Simulation summary

## heavily Te-doped 4H-SiC (P6_3mc) with 6.25% substitution on the C sublattice (3.0×10²¹ cm⁻³), uncharged dopants in a regular array, each on a hexagonal site next to 4 silicon atoms, r2SCAN lattice as before doping, 3m symmetry at the dopant, SOC ignored
LAK on r²SCAN geometries results
remark: not checked against measurements; another form is close in energy, and other methods may prefer it; the valence band edge is ill-defined
calculated mean energy of the Te p level in the gap (above the valence band edge): 0.67 eV
calculated bottom of the Te p level in the gap (above the valence band edge): 0.33 eV
calculated top of the Te p level in the gap (above the valence band edge): 1.16 eV
occupation of the Te p level between the VBM and CBM: 100 %
share on Te of the Te p level in the gap: 39 %